Computed values

Ba2MnFeO6 (R-3m) | r²SCAN+U | V/N 13.0 Å^3/atom
Li15Ga4 (P-1) | PBE | net magnetization 0.00 μB/atom
BeAl2SiAs4 (I-42m) | r²SCAN+rVV10 | V/N 20.8 Å^3/atom
BiTh2ON (Cmme) | r²SCAN+rVV10 | net magnetization 0.00 μB/atom
NaOs2P2 (I4/mmm) | r²SCAN+rVV10 | net magnetization 0.00 μB/atom
LaCuTeSe (P21/c) | PBE | ρ 6.70 g/cm3 | formation energy ΔE_cp relative to the most competing phases -6 meV/atom | cohesive energy of the solid 4.42 eV atom⁻¹
TaWB3 (Cmcm) | PBE | compression modulus 319 GPa
BaLaCu4O8 (Cmmm) | r2SCAN (remark: the magnetic order is undecided) | net magnetization 0.07 μB/atom